DFT results

NiBiO4 in I41md by PBEsol+DMFT → largest local d moment surviving at long times in the paramagnet 0.832 Bohr magnetons, max. instantaneous d moment 1.384 Bohr magnetons
Zr3O in R-3c, Pd substituting for Zr, 1 out of 24 by PBEsol → density of electronic states g(E) within roughly 0.4 eV on either side of the Fermi level 0.679 states/eV per atom
HgCu2SiS4 in Pmn21, Re substituting for Hg, 1 out of 4 by HSE06 → computed widest gap in the density of states around E_F 0.758 eV, computed HOMO-LUMO gap 0.758 eV, total spin magnetic moment of the cell 1 Bohr magnetons, highest spin magnetic moment among all atomic sites 0.446 Bohr magnetons
Pb2As3O6Br in P21/m, Si substituting for As (site 1 of 3), 1 out of 12 by HSE06 → unit-cell parameter a 8.462 Å, lattice constant b 5.383 Å, length of lattice vector c 10.78 Å, mean distance between the dopant and its 3 nearest neighbours 1.612 Å, ΔV/V (per-atom volumes) -1.236 %
(010)-oriented SnAu3Ag surface in C2/c, 14.8 Å thick film by r2SCAN → computed bandgap 0.00 eV
ZnRhMg, (001) surface slab, roughly 14 angstroms thick, using the ordered phase's crystallographic axes, outermost magnesium atoms replaced by indium by WC → density of electronic states g(E) within roughly 0.2 eV on either side of the Fermi level 0.477 states/eV per atom
Ag4Sr2SbAs3 in C222, Sn substituting for As (8-fold site), 1 out of 9 by r²SCAN+SOC (remark: doubtful: it includes the strain energy of another functional's geometry) → ΔE_sub 0.10 eV
LaF3 in P-3c1, O substituting for F (next to 6 F and 3 La), 1 out of 54 by HSE06 → computed widest gap in the density of states around E_F 5.000 eV, computed HOMO-LUMO gap 3.826 eV, total spin magnetic moment of the cell 1 Bohr magnetons, highest spin magnetic moment among all atomic sites 0.925 Bohr magnetons; vs measured: undoped LaF3 (P-3c1): band gap = 9.7 eV
ordered Hf0.5Zr0.5S2, two-dimensional crystal by HSE06 → computed widest gap in the density of states around E_F 2.103 eV, computed HOMO-LUMO gap 2.103 eV
L12 AlPt3 by PBEsol → density of electronic states g(E) within roughly 0.4 eV on either side of the Fermi level 0.578 states/eV per atom, Hill-averaged shear modulus G_H 107.2 GPa, modulus of elasticity (Hill average) 281.9 GPa, stiffness matrix element C11 362.5 GPa, stiffness matrix element C12 200.4 GPa, stiffness matrix element C44 129.2 GPa
Sn2Zr6Ge in P-62m by WC → density of electronic states g(E) within roughly 0.4 eV on either side of the Fermi level 0.673 states/eV per atom
(10-10)-oriented Ga2ZnAg4Ca surface in R-3m, 6.4 Å thick film by r2SCAN → WF 3.67 eV